Calculated properties

* Cd3Se2Te (No. 36), +1% isotropic strain within the (010) plane: SevenNet-l3i5+D3(BJ) (machine-learned potential) energy relative to the unstrained cell 1.277 meV/atom, mean in-plane stress, positive in tension 0.667 GPa
* Cs2RuCl6 (No. 225), under uniaxial strain of +1.5% in the [001] direction, other dimensions fixed: CHGNet 0.3.0 (machine-learned potential) energy relative to the unstrained cell 0.220 meV/atom, uniaxial stress, positive in tension 0.111 GPa
* CoNi3Si8 (No. 166), +1% isotropic strain within the (0001) plane: GFN1-xTB (tight binding) energy relative to the unstrained cell 1.397 meV/atom, mean in-plane stress, positive in tension 1.519 GPa
* InAlPSb (No. 160), ε_[11-20] = -1%, uniaxial: MACE-MPA-0+D3(BJ) (machine-learned potential) energy relative to the unstrained cell 0.608 meV/atom, uniaxial stress, positive in tension -0.727 GPa
* V3Co (Pm-3n), +1.6% biaxial strain in the (001) plane: MEAM (force field) energy relative to the unstrained cell 4.775 meV/atom, mean in-plane stress, positive in tension 3.658 GPa
* tetragonal ZrO2, +1.5% isotropic strain within the (110) plane: GGA-PBE energy relative to the unstrained cell 4.984 meV/atom, mean in-plane stress, positive in tension 4.844 GPa
* shandite-type Pd3Pb2S2, under uniaxial strain of +2% in the [11-20] direction, other dimensions fixed: GGA-PBE energy relative to the unstrained cell 1.891 meV/atom, uniaxial stress, positive in tension 1.373 GPa
* ordered AlSb0.25As0.75 (No. 215), -0.75% isotropic strain within the (001) plane: PET-OMAD-S+D3(BJ) (machine-learned potential) energy relative to the unstrained cell 0.743 meV/atom, mean in-plane stress, positive in tension -0.690 GPa
* AgZn3 (No. 187), +3.6% isotropic strain within the (0001) plane: PET-OMAD-S (machine-learned potential) energy relative to the unstrained cell 15.91 meV/atom, mean in-plane stress, positive in tension 4.581 GPa
* Hf2ZrSe6 (No. 164), +1.6% isotropic strain within the (0001) plane: SevenNet-0+D3(BJ) (machine-learned potential) energy relative to the unstrained cell 4.410 meV/atom, mean in-plane stress, positive in tension 1.806 GPa
* Nb2CN (Pm), -1% biaxial strain in the (100) plane: CHGNet 0.3.0 (machine-learned potential) energy relative to the unstrained cell 1.385 meV/atom, mean in-plane stress, positive in tension -2.054 GPa
* wurtzite InP, +2% equibiaxial strain in (0001), other strain components zero: PET-OMAD-S+D3(BJ) (machine-learned potential) energy relative to the unstrained cell 9.616 meV/atom, mean in-plane stress, positive in tension 3.003 GPa
* Tl2SnCl6 (No. 225), -0.8% isotropic strain within the (110) plane: PET-MAD-S 1.6 (machine-learned potential) energy relative to the unstrained cell 0.399 meV/atom, mean in-plane stress, positive in tension -0.285 GPa
* LiBaGaF6 (No. 163), ε_[0001] = -0.5%, uniaxial: GGA-PBE energy relative to the unstrained cell 0.117 meV/atom, uniaxial stress, positive in tension -0.287 GPa
* Mg3HgO4 (Cmmm), -2.25% biaxial strain in the (100) plane: GGA-PBE energy relative to the unstrained cell 9.223 meV/atom, mean in-plane stress, positive in tension -5.814 GPa
* Ni5Au2 (C2/m), -2% biaxial strain in the (001) plane: EAM (force field) energy relative to the unstrained cell 5.138 meV/atom, mean in-plane stress, positive in tension -3.431 GPa
* gamma-TiCu (P4/nmm), +1.6% uniaxial strain along [100]: SevenNet-l3i5 (machine-learned potential) energy relative to the unstrained cell 0.658 meV/atom, uniaxial stress, positive in tension 0.923 GPa
* ordered Cd0.5Zn0.5Se (No. 156), +1% isotropic strain within the (0001) plane: Stillinger-Weber (force field) energy relative to the unstrained cell 2.027 meV/atom, mean in-plane stress, positive in tension 1.280 GPa
* wurtzite AlSb (P63mc), +1.2% biaxial strain in the (11-20) plane: MACE-MPA-0 (machine-learned potential) energy relative to the unstrained cell 2.416 meV/atom, mean in-plane stress, positive in tension 1.069 GPa
* GeSiN2O (No. 8), +2% equibiaxial strain in (001), other strain components zero: CHGNet 0.3.0+D3(BJ) (machine-learned potential) energy relative to the unstrained cell 5.416 meV/atom, mean in-plane stress, positive in tension 3.548 GPa
* Mn3SSe2 (C2/m), +4.5% biaxial strain in the (010) plane, other dimensions held: MACE-MPA-0 (machine-learned potential) energy relative to the unstrained cell 30.85 meV/atom, mean in-plane stress, positive in tension 5.411 GPa
* L10 NiFe (P4/mmm), +1.6% uniaxial strain along [001]: EAM (force field) energy relative to the unstrained cell 0.659 meV/atom, uniaxial stress, positive in tension 1.242 GPa
* Cd2Zn3O5 (R3m), +3% biaxial strain in the (10-10) plane, other dimensions held: GGA-PBE energy relative to the unstrained cell 18.42 meV/atom, mean in-plane stress, positive in tension 6.747 GPa
* MoTe2, sheet, under an in-plane biaxial strain of -1%: Stillinger-Weber (force field) energy relative to the unstrained cell 2.419 meV/atom, mean in-plane stress, positive in tension -1.088 N/m